GaAlSc2P4 in P3m1 | DFT-PBEsol | V/N 22.9 Å3/atom